## low-density amorphous InGaZnO4 (5.53 g/cm³), In atom (neighbours O at 2.09, 2.10, 2.20, 2.20, 2.20 and 2.49 Å; nearest metal Ga at 3.12 Å), defect-free, quenched sample 1
LAK ΔSCF on r2SCAN geometries results
remark: not checked against measurements; a learned potential made the glass
core-level In 3d binding-energy shift (relative to its element's mean in the defect-free film): -0.11 eV

## hydrogen loss from adsorbed SiH4 (SiH4* → SiH3* + H*) on the Mo/Si-terminated (110) slab of tetragonal MoSi2
harmonic transition-state theory on RPBE//rev-vdW-DF2 results
log10 of the forward rate constant in s⁻¹ (200 °C): 12.7
log10 of the forward rate constant in s⁻¹ (300 °C): 12.8
log10 of the forward rate constant in s⁻¹ (400 °C): 12.8
log10 of the backward rate constant in s⁻¹ (300 °C, per site at unit coverages): 12.6
log10 of the reaction probability per collision from the gas (300 °C): 0.0

## bare Pt(111), MoO2Cl2 adsorbed on a full inhibitor layer of (dimethylamino)trimethylsilane (bound by SiMe3(NMe2) → SiC5H14N* + ½ H2; 1.8 per nm²), 1.67 nm² cell, gas at 10 Pa
transition-state theory on rev-vdW-DF2//r2SCAN+rVV10 results
remark: not checked against measurements; with estimated vibrations
log10 of the equilibrium fractional coverage by the intact molecule, ignoring reactions (400 °C): -9.4

## O diffusion along the coincidence interface of Rh(111) with O-terminated α-quartz SiO2(0001), matched at 13:4 surface cells, rotated by 13.9°, SiO2 strained by -1.5% and -1.5%
DFT (PBEsol) results
remark: the same calculation in r2SCAN missed its lab check; an idealized interface
energy of the substitutional O above the most stable state of O there: 0.19 eV
energy of the interstitial O above the most stable state of O there: 0.00 eV

## free-standing (0001) film of 10 cation layers cut from layered hexagonal (P63/mmc) ZnO, indexed on a 3.4 × 3.4 × 4.4 Å cell, bare
r2SCAN+rVV10 results
remark: not checked against measurements; the k-mesh can miss a band edge
electron affinity (from the bulk band edge, mean of both faces): 4.28 eV

## the reaction Ir(CH2CHCH)* → Ir* + CH2CHCH* on Al/Ir-terminated IrAl(110)
harmonic transition-state theory on r2SCAN+rVV10//rev-vdW-DF2 results
remark: the same calculation in rev-vdW-DF2 missed its lab check on barriers
log10 of the forward rate constant in s⁻¹ (200 °C): -0.4
log10 of the forward rate constant in s⁻¹ (300 °C): 2.0
log10 of the forward rate constant in s⁻¹ (400 °C): 3.7
log10 of the backward rate constant in s⁻¹ (300 °C, per site at unit coverages): 10.5

## low quartz (silicon dioxide), copper atom occupying a silicon lattice site, net spin 2 μB at charge -1 and 1 μB at charge -2
DD-r2SCAN results
remark: such values missed their lab check
relaxation energy (charge -1, from the geometry of charge -2): 1.22 eV
Huang Rhys factor (charge -1, from the geometry of charge -2): 28
effective phonon energy (charge -1, along the -1/-2 configuration coordinate): 36 meV
relaxation energy (charge -2, from the geometry of charge -1): 1.22 eV
Huang Rhys factor (charge -2, from the geometry of charge -1): 29
effective phonon energy (charge -2, along the -1/-2 configuration coordinate): 33 meV

## Cl substituting for Mo at the coincidence interface of tetragonal MoSi2(110) with Ta-terminated WC-type TaN(0001), one solute atom per 0.71 nm², matched at 4:9 surface cells, rotated by 0.1°, TaN strained by 2.8% and 2.5%
RPBE results
remark: the same calculation in r2SCAN missed its lab check; an idealized interface, with no sites tried inside the TaN; the conductor would break within itself first
Rice-Wang change in the work of separation per solute atom (negative if embrittling) (solute on the TaN fracture surface): -5.26 eV

## amorphous In-Ga-Zn oxide (In:Ga:Zn = 5:1:6), O atom (bonded to 2 In and 2 Zn; 3.50 Å from the defect) at an O vacancy (charge +2; the missing O was bonded to 2 In and 2 Zn; nearest metals Zn at 2.3 Å, In at 2.4 Å, Zn at 2.5 Å, In at 2.6 Å and Zn at 3.0 Å)
HSE06 on r2SCAN geometries results
remark: such values missed their lab check; a learned potential made the glass; the sign means little, as η is near 1
quadrupole coupling C_Q of ¹⁷O: -2.99 MHz

## gaseous MoBr3, name: molybdenum tribromide
r2SCAN-D4//ωB97X-D3(BJ) results
remark: not checked against measurements
vertical ionization energy: 8.51 eV
adiabatic ionization energy: 8.44 eV
vertical electron affinity: 1.92 eV
adiabatic electron affinity: 2.53 eV
anion vertical detachment energy: 3.01 eV

## Nb5Ga3 (space group I4/mcm, No. 140), r2SCAN structure
hybrid DFT (HSE06) results
mean Fermi velocity: 4.36 ×10⁵ m/s

## bare Ru(0001), reaction [C4H9S]* + HfCp(OMe)3 → OMe* + [C4H9S]Hf(C5H5)(OMe)2 (HfCp(OMe)3 = (cyclopentadienyl)trimethoxohafnium) at a full inhibitor layer of butanethiol (bound by BuSH → C4H9S* + ½ H2; 5.7 per nm²), less one molecule per cell,, 1.57 nm² cell, gas at 10 Pa
transition-state theory on rev-vdW-DF2//r2SCAN+rVV10 results
remark: not checked against measurements; from a constrained structure, not a true saddle; the separated products may be too high; the true top may be higher; with estimated vibrations
log10 of the net rate per site in s⁻¹, ignoring competing reactions (150 °C): -37.0
log10 of the net rate per site in s⁻¹, ignoring competing reactions (250 °C): -31.2
log10 of the net rate per site in s⁻¹, ignoring competing reactions (350 °C): -27.1

## amorphous Al2O3 surface with an OH density of 7.2 nm⁻², H2 adsorbed on a full inhibitor layer of iodoethane (bound by EtI + H* → C2H5* + HI; 4.5 per nm²), 1.11 nm² cell
HSE06-D3(BJ)//r2SCAN+rVV10 results
remark: r2SCAN+rVV10 missed its lab check on layers' densities and losses; one patch of a glass that a learned potential made; the slab has a lower form
molecular adsorption energy (negative if bound): -0.14 eV

## a-In-Zn-O (cation ratio In:Zn = 1:1), O atom (bonded to 2 In and 2 Zn; 3.93 Å from the defect) at interstitial H (charge +1; as a hydroxyl; nearest metals In at 2.5 Å, In at 2.6 Å, In at 2.9 Å, In at 3.2 Å and Zn at 3.2 Å)
DFT (r2SCAN) results
remark: not checked against measurements; a learned potential made the glass; includes a lasting rearrangement of the glass; without the cell's charged background, about 0.2 eV higher per unit of positive charge; with the core hole its sign may differ
initial-state O 1s binding-energy shift (relative to its element's mean in the defect-free film): 0.50 eV
initial-state O 1s binding-energy shift (relative to the same atom without the defect): -0.04 eV

## (101) surface of anatase TiO2, initially clean, following adsorption of 7.8 HF nm⁻², removal of one surface atom as H2O(g), 1.16 nm² cell
RPBE//r2SCAN+rVV10 results
remark: not checked against measurements; a rebuilt layer, which a real surface needn't reach; an upper bound
removal energy (at the easiest site found, with any ligands taken from the surface): 0.42 eV

## bare rutile SnO2(110), ligand transfer O* + SOCl2 → O-SOCl* + Cl*, which hands Cl to a top Sn atom (originally bonded to 5 O), 1.29 nm² cell
RPBE//r2SCAN+rVV10 results
remark: not checked against measurements; a barrierless path may exist; a lower path may exist; sensitive to the slab's thickness
activation barrier (from the adsorbed state): 0.13 eV
transition-state energy (relative to the separated reactants): 0.13 eV
reverse barrier: 1.29 eV

## β-Si3N4(0001) substrate with reactive-site densities of 6.0 NH2/nm² and 6.0 NH/nm², reaction N-H* + Mo(NtBu)2(NMe2)2 → N-Mo(NtBu)2(NMe2)* + HNMe2 (first ligand exchange), 1.50 nm² cell
transition-state theory on ωB97M-V//r2SCAN+rVV10 results
remark: r2SCAN+rVV10 missed its lab check on barriers
log10 of the rate constant of crossing the barrier in s⁻¹ (from the adsorbed state, 100 °C): 1.0
log10 of the rate constant of crossing the barrier in s⁻¹ (from the adsorbed state, 200 °C): 3.4
log10 of the rate constant of crossing the barrier in s⁻¹ (from the adsorbed state, 300 °C): 4.9
log10 of the rate constant of crossing the barrier in s⁻¹ (from the adsorbed state, 400 °C): 6.0

## HF2⁻-induced Si–C bond scission in SiF3–CH3 (low-k OSG cluster model) in aqueous solution, no further explicit waters, etchant at 1 mol/L, associative path
DLPNO-CCSD(T)/CBS//B3LYP-D4 plus ωB97M-V/SMD solvation results
remark: this method missed its lab check; no saddle was found, so a constrained structure stands in for it; in ωB97M-V/SMD it lies below a neighboring minimum, so is no barrier from that side; with so few waters the separated reactants lie too high, so the etchant seems too reactive
Gibbs energy of the first transition state relative to the separated reactants (Si-F forms, 25 °C): 24.5 kJ/mol

## transfer of one Br atom from adsorbed Al(N(CH3)2)Br2 to the Al-terminated γ-TiAl(110) surface to leave adsorbed Al(N(CH3)2)Br
RPBE//rev-vdW-DF2 results
remark: this method puts whole depositions too far uphill
reaction energy (each species adsorbed separately): 0.01 eV

## gas-phase dissociative electron attachment e⁻ + SnMe2Br2 → SnMeBr2 + CH3⁻
CCSD(T)//ωB97X-D3(BJ) results
remark: not checked against measurements
thermochemical threshold energy at 0 K: 2.84 eV

## amorphous As2Se3, reaction As-As + H2O → As-OH + H-As of one molecule with one As-As bond, at one 2.55 Å bond picked as typical, with the attacked As bonded to 2 Se and 1 As, and the leaving As to 2 Se and 1 As at angles of 101° and 103° to the bond
rev-vdW-DF2 on r2SCAN+rVV10 geometries results
remark: the same calculation in r2SCAN+rVV10 missed its lab check on reaction energies; a learned potential made the glass; the attacked bond doesn't fully break
reaction energy (from the free gas and the empty glass, negative if favourable): 0.95 eV

## O at the Mo(110)/N-terminated wurtzite AlN(000-1) coincidence interface, substituting on the most compressed Mo site, one solute atom per 0.84 nm², matched at 6:5 surface cells, rotated by 19.5°, AlN strained by 1.4% and -0.6%
DFT (r2SCAN) results
remark: not checked against measurements; an idealized interface, with no sites tried inside the AlN; a lower, rearranged form isn't counted; the solute relaxes over 1 Å off that site
segregation energy from an interstitial site in bulk Mo (negative if bound): -1.91 eV

## vacancy-compensated Mg-doped Pca2₁ Hf0.5Zr0.5O2, Mg on 3.12% of cation sites and vacancies on 1.56% of O sites, (111) film at -3% biaxial strain, one quasi-random Zr16Hf15MgO63 cell, uniform polarization reversal through the tetragonal structure
r2SCAN+rVV10 results
remark: the tetragonal structure is no minimum here, so the path may pass by others
mean travel of the anions relative to the cations: 0.553 Å
effective charge of an anion over its travel: -1.97 e

## heavily boron-doped SiGe (F-43m, 1.5×10²¹ dopant atoms/cm³ on 6.25% of the silicon sites), ordered alloy, periodic array of neutral dopants, at the undoped r2SCAN lattice, no spin-orbit coupling
LAK on r2SCAN geometries results
remark: the same calculation in HSE06 missed its lab check
optical effective mass of the holes: 0.365 m_e
unscreened plasma energy: 2.35 eV